According to HSE06 on r2SCAN geometries, an In atom (with a share of the trapped electrons; neighbours O at 2.06, 2.15 and 2.16 Å; nearest metal In at 2.87 Å; 3.64 Å from the defect) at an O vacancy holding one H (charge -1; as H on metal; the missing O was bonded to 2 In and 1 Zn; nearest metals In at 2.0 Å, In at 2.1 Å, Zn at 2.4 Å, Ga at 2.8 Å and Ga at 2.9 Å) in amorphous-phase InGaZnO4 (remark: such values missed their lab check, which had only other elements; a learned potential made the glass; metals trap two of the electrons, and in HSE06 such forms are almost never as stable as charge +1) has a C_Q (e²qQ/h) of ¹¹⁵In of -304 MHz and an electric-field-gradient (EFG) asymmetry η of 0.20.